[r2SCAN] amorphous InGaZnO_x (In/Ga/Zn molar ratio 1/3/6), Zn atom (neighbours O at 1.85, 1.90 and 1.99 Å; nearest metal Zn at 2.95 Å; 2.43 Å from the defect) at an O vacancy (charge +1; the missing O was bonded to 1 In, 1 Ga and 1 Zn; nearest metals In at 2.1 Å, Ga at 2.2 Å, Zn at 2.4 Å, Zn at 3.2 Å and Ga at 3.2 Å) (remark: not checked against measurements; a learned potential made the glass; it may ionize in a larger cell; the isotropic part lacks core polarization; this form is never the stable one in HSE06): contact hyperfine coupling to the Zn-67 nucleus = 12.9 MHz, smallest-magnitude principal value of the ⁶⁷Zn hyperfine tensor = 10.2 MHz, intermediate-magnitude ⁶⁷Zn A-tensor principal component = 12.0 MHz, zinc-67 principal hyperfine parameter A of largest magnitude = 16.5 MHz
[optB88-vdW//r²SCAN+rVV10] clean Mo(110), reaction PhCOOH → C7H5O2* + H* (by O-H scission; PhCOOH = benzoic acid), slab cell with a surface area of 1.12 nm² (remark: r2SCAN+rVV10 missed its lab check on barriers): activation energy from the adsorbed state = 0.64 eV, transition-state energy referenced to the reactants at infinite separation = -2.89 eV
[r2SCAN] amorphous InGaZnO_x (In/Ga/Zn molar ratio 1/1/2), O atom (bonded to 4 In; 3.52 Å from the defect) at an O vacancy holding one H (charge +1; as H on metal; the missing O was bonded to 2 In and 2 Zn; nearest metals Zn at 1.9 Å, In at 2.1 Å, In at 2.5 Å, Zn at 3.0 Å and Ga at 3.4 Å) (remark: not checked against measurements; a learned potential made the glass; without the cell's charged background, about 0.2 eV higher per unit of positive charge; with the core hole its sign may differ): initial-state ΔBE(O 1s) vs. the O mean in the defect-free film = 0.20 eV, initial-state O 1s core-level shift (CLS) from the same atom's binding energy in the pristine structure = 0.07 eV
[r²SCAN with HSE06 band edges] zinc blende BP (F-43m, cubic), Na replacing B (Na_B) (remark: not converged with the cell's size; such peaks were too low in GaN): luminescence band maximum for radiative capture of an electron by the defect with charge +1 = 1.20 eV
[rev-vdW-DF2] cyclo[CH(O)CHCHCHCH] adsorbed on Co(0001) (remark: this method missed its lab check): ΔEf (vs. H2O(g), CH4(g), H2(g)) = 5.05 eV
[r²SCAN+rVV10] non-crystalline SiOₓ of composition x = 1.5 (Si44O66 cell), reaction Si-Si + NH3 → Si-NH2 + H-Si of one molecule with one Si-Si bond, local geometry of one site picked for a low-lying saddle point: 2.42 Å bond from the attacked Si (bound to 2 O, 2 Si) to the leaving Si (bound to 2 O, 2 Si, angles to the bond 101°, 105° and 125°) (remark: the glass is a bond-switching model): theoretical gamma-point energy gap of the simulation cell before exposure to the molecule = 3.04 eV, theoretical Eg(Γ) of the cell in the reactant complex = 2.43 eV, theoretical supercell band gap at Γ in the product state = 3.27 eV
[optB88-vdW//rev-vdW-DF2] reaction Rh(acac)(CO)2* → Rh(CO)2* + acac* on Rh(111) precovered with 3.8 NH per nm², 1.57 nm² cell, acac: acetylacetonate (remark: the same calculation in rev-vdW-DF2 missed its lab check on clean surfaces' barriers): reaction barrier measured from the adsorbed reactant = 0.99 eV, transition-state energy referenced to the vapor-phase reactant = -1.92 eV, ΔEa,app (covered − clean), with gas-phase reference states = 0.37 eV
[HSE06 on r²SCAN geometries] amorphous phase of InGaZnO4 (3 K/ps quench), O atom (bonded to 1 In and 2 Ga; 3.23 Å from the defect) at an O vacancy holding one H (charge +1; as H on metal; the missing O was bonded to 2 In and 1 Zn; nearest metals Zn at 1.8 Å, In at 2.1 Å, In at 2.1 Å, Ga at 3.3 Å and Zn at 3.5 Å) (remark: such values missed their lab check; a learned potential made the glass): ¹⁷O NMR quadrupolar coupling parameter C_Q = 5.18 MHz
[r2SCAN] hexagonal Laves phase Be2Re, cell and coordinates from the r²SCAN meta-GGA: ρλ along the a axis at constant λ = 11.1 ×10⁻¹⁶ Ω m², ρ₀λ product along c (constant mean free path approximation) = 7.46 ×10⁻¹⁶ Ω m², ρ·λ (constant-MFP model, with ρ taken as 3/Tr σ) = 9.54 ×10⁻¹⁶ Ω m²
[TASK on r²SCAN geometries] SnO2:Ti (P42/mnm, 4.17% of the Sn sublattice, [Ti] = 1.1×10²¹ cm⁻³), neutral dopants arranged periodically, fixed undoped r2SCAN cell, without spin-orbit interaction (remark: not checked against measurements): rms electron–impurity matrix element times supercell volume at momentum transfer 0.65 Å⁻¹, 1.50 eV from the band edge = 90 eV Å³
[r²SCAN+rVV10] clean Ge(100)-p(2×2) with buckled dimers, C atom (in C3H9Si; bonded to 3 H and Si; one of 3 alike) of the adsorbed product of the step SiMe3(NMe2) → SiMe3* + NMe2*, adsorbate coverage of 0.78 per nm² (remark: the product may have lower forms): bonded C–H distance = 1.09 Å, bonded C–Si distance = 1.87 Å, height along the surface normal, measured from the adsorbate-free slab's topmost heavy atom = 1.5 Å
[PBE0-D3(BJ)//ωB97X-D3(BJ)] the gas-phase dissociative ionization e⁻ + ZrCl3(OSiH3) → ZrCl3⁺ + SiH3O + 2 e⁻ (remark: not checked against measurements): thermochemical threshold at 0 K = 13.36 eV
[harmonic transition-state theory on r²SCAN+rVV10//rev-vdW-DF2] reaction HCOOH* → HCO* + OH* on Ru(0001) precovered with 1.3 PhEt per nm², 1.59 nm² cell, PhEt: ethylbenzene (remark: the same calculation in rev-vdW-DF2 missed its lab check on clean surfaces' barriers): log10 of the forward rate constant in s⁻¹ at 200 °C = 10.8, log10 of the forward rate constant in s⁻¹ at 300 °C = 11.0, log10 of the forward rate constant in s⁻¹ at 400 °C = 11.2
[ωB97M-V//ωB97X-D3(BJ)] gaseous Cu(CO), name: carbonylcopper (remark: not checked against measurements; a ground state's spin is unsure): AEA to a weakly bound anionic complex of fragments = 0.82 eV, VDE of the anionic complex of weakly interacting fragments = 1.14 eV
[r2SCAN] HfO2 (Pca2₁) doped with Ti at 6.25% of the cation sublattice, one Hf30Ti2O64 quasi-random supercell as a single-domain (111) film, equibiaxial strain of +2%, Voigt axes set with 1 on the long axis and 3 on the polarization vector counted from the fluorite structure (remark: not checked against measurements): second-order elastic constant C44 = 86 GPa, second-order elastic constant C55 = 47 GPa, second-order elastic constant C66 = 105 GPa
[r²SCAN on r²SCAN+rVV10 geometries] bare NiAl(110), Cl atom (bonded to In, and to Al of the surface; one of 2 alike) of intact adsorbed InCl3, coverage 1.08 per nm²: net Bader charge of the chlorine atom in the ground state = -0.74 e, Cl Bader charge (core-hole state, incl. hole charge) = -0.08 e, screening electrons gained by the adsorbate with the core hole (Bader count, which overstates charge transfer) = 0.50
[optB86b-vdW on r²SCAN geometries] ScAl3 (Pm-3m, cubic), Cr replacing Al (Cr_Al), chemical potentials bounded by the elemental phases or spontaneous vacancy formation, competing compounds not considered (remark: not checked against measurements): Cr impurity formation energy in the Al-rich limit, referenced to bulk Cr = 1.13 eV, Cr impurity formation energy in the Sc-rich limit, referenced to bulk Cr = 0.49 eV
[CCSD(T)//ωB97X-D3(BJ)] gaseous Ge(SiH3)2, name: bis(silyl)germanium (remark: not checked against measurements): adiabatic ionisation potential (AIP) = 7.85 eV, electron affinity at the fixed neutral geometry = 1.76 eV, adiabatic electron affinity (AEA) = 1.99 eV, vertical photodetachment energy of the anion = 2.15 eV
[PBEsol] Ag2BiO3 (Pnna), r2SCAN structure, axes a < b < c (remark: its Fermi surface is small, so slight doping could change this greatly): average carrier speed at the Fermi level = 3.02 ×10⁵ m/s
[LDA] TiO2 in the rutile structure with Al on 2 of the Ti sites and 1 O site left vacant in 16 formula units, lowest arrangement found, (100) film at 0% biaxial strain, space group Fmm2, the ideal rutile cell's axes, single domain at 0 K and fixed strain (remark: the same calculation in r2SCAN+rVV10 missed its lab check; functionals give different space groups; undoped rutile TiO2 comes out much too soft): out-of-plane differential permittivity averaged over fields from −1 to +1 MV/cm = 76.7, P_ind normal to the film (E = 1 MV/cm, stiffer sense) = 6.63 μC/cm², capacitive energy density at 1 MV/cm (E ⊥ film plane, stiffer bias direction) = 3.23 J/cm³
[LAK on r²SCAN geometries] amorphous In-Ga-Zn oxide (In:Ga:Zn = 5:1:3), In atom (bonded to 6 O at 2.16 to 2.28 Å), defect-free, quenched sample 1 (remark: such values missed their lab check, which had only other elements; a learned potential made the glass): ¹¹⁵In C_Q = -143 MHz
[r²SCAN+rVV10] Cu2O(100) surface bearing 5.6 bridging OH groups per nm², representing the native oxide of copper, reaction Ru(EtCp)2 → C14H17Ru* + H* (by C-H scission, and then H2O leaves to the gas; Ru(EtCp)2 = bis(ethylcyclopentadienyl)ruthenium) at a full inhibitor layer of acetic acid (bound by AcOH + OH* → C2H3O2* + H2O; 5.6 per nm²), less one molecule per cell,, slab cell with a surface area of 1.43 nm² (remark: not checked against measurements): transition-state energy referenced to the reactants at infinite separation = 0.79 eV, activation energy from the adsorbed state = 1.54 eV, ΔETS = ETS(with inhibitor) − ETS(without inhibitor), best site on each surface = 0.28 eV, ΔEr for forming the adsorbed products from the non-interacting reactants = 0.33 eV, overall reaction energy, separated reactants to separated products = 1.25 eV
[ωB97M-V//ωB97X-D3(BJ)] the gas-phase dissociation SiHMeCl2⁺ → SiHMeCl + Cl⁺ (remark: not checked against measurements): fragmentation energy at 0 K = 7.34 eV
[transition-state theory on r²SCAN+rVV10] (0001)-oriented α-quartz (SiO2) with surface fluorine at an areal density of 9.7 atoms/nm², etch step (*O)2SiF2 + CH3F(g) → (*O)SiF3 + *OCH3 (CH3F breaking the Si-O back bond), 1.44 nm² slab model (remark: this method missed its lab check on barriers): log10 of the rate of passage through the TS in s⁻¹ per free site from the gas-phase reactant at 1 Torr and 25 °C = -40.3, log10 of the rate of passage through the TS in s⁻¹ per free site from the gas-phase reactant at 1 Torr and 250 °C = -22.4, log10 of the rate of passage through the TS in s⁻¹ per free site from the gas-phase reactant at 1 Torr and 600 °C = -12.7, log₁₀[k(25 °C)/s⁻¹] for reaction from the adsorbed complex = -33.8, log₁₀[k(250 °C)/s⁻¹] for reaction from the adsorbed complex = -14.7